[r²SCAN] titanium nitride Ti₂N in P4₂/mnm, In-for-Ti substitution (InTi) (remark: not checked against measurements): In impurity formation energy, referenced to bulk In and bulk Ti = 3.93 eV
[r²SCAN] zirconium carbide ZrC in Fm3̄m, Re-for-Zr substitution (ReZr), rich limits set by the pure elements or spontaneous vacancies, ignoring other compounds (remark: not checked against measurements): solution energy of Re under Zr-rich conditions, relative to bulk Re = 2.25 eV, solution energy of Re under C-rich conditions, relative to bulk Re = 1.10 eV